DFT results

Within HSE06-D3(BJ)//r2SCAN+rVV10, the etch step (*Si)2(*SiH)Si• + F2(g) → (*Si)2(*SiH)SiF + F(g) (the dangling bond taking F from F2) on Si(100)(2×1) with two H atoms per dimer (one on each Si) (1.18 nm² cell) (remark: not checked against measurements; other bonds change too) is found to have a ΔE (separated reactants → separated products) of -4.17 eV, an E(adsorbed products) − E(separated reactants) of -7.99 eV and a desorption energy of the gas-phase product of 3.82 eV.
the reaction Ti(N(CH3)2)Cl2* → Ti(N(CH3)2)Cl* + Cl* on Si-terminated C49-TiSi2(021) (axes a < c < b) was studied in rev-vdW-DF2 (remark: this method puts whole depositions too far uphill), where its ΔE of reaction with adsorbates at infinite separation equals -0.60 eV.
the reaction CF3* → CF2* + F* on Ir(100) was studied in rev-vdW-DF2 (remark: not checked against measurements), where its ΔE of reaction with adsorbates at infinite separation equals -0.39 eV.
Within r2SCAN+rVV10//rev-vdW-DF2, the loss of F from Al(N(CH3)2)2F* to form Al(N(CH3)2)2* + F* on the RuAl(110) facet with a mixed aluminum–ruthenium top layer (remark: this method puts whole depositions too far uphill; the slab's lower magnetic state isn't used) is found to have a ΔE of reaction with adsorbates at infinite separation of 1.23 eV.
the conversion of adsorbed N2H4 and adsorbed CH3O into adsorbed CH3OH and adsorbed NH2NH on Hf/N-terminated HfN(100) was studied in optB88-vdW//rev-vdW-DF2 (remark: not checked against measurements), where its ΔE of reaction with adsorbates at infinite separation equals 0.67 eV.
Al(N(CH3)2)3* + ZrF4* → Al(N(CH3)2)3F* + ZrF3* on Al-terminated D0_23 ZrAl3(110) was studied in r2SCAN+rVV10//rev-vdW-DF2 (remark: this method puts whole depositions too far uphill), where its ΔE of reaction with adsorbates at infinite separation equals 0.97 eV.
Within RPBE//r2SCAN+rVV10, the etch step F(g) → F (on its neighbour Si), with the surface's Si-Si parted (the first reaction of F• near the Ge-Si back bond of (*Ge)(*Si)(*SiF)GeF) on 2×1-reconstructed Si0.5Ge0.5(100) surface, one F per dimer atom (near the site: one Si atom starts bonded to Si at 2.34, Si at 2.37, Si at 2.37, Ge at 2.40 Å, 1.22 nm² cell) (remark: not checked against measurements; one random arrangement of the alloy) is found to have a reaction energy ΔEr from the isolated reactants to the product of -3.04 eV.
the reaction HCl* → Cl* + H* on Al/Rh-terminated RhAl(110) precovered with 8.9 O per nm² (1.01 nm² cell) was studied in rev-vdW-DF2 (remark: not checked against measurements; the surface itself rearranges; an adsorbed state may be short-lived; only a state on top of the layer, and a chemisorbed one may have been missed; may include a further rebuilding of the surface), where its ΔE of reaction with adsorbates at infinite separation equals -1.20 eV.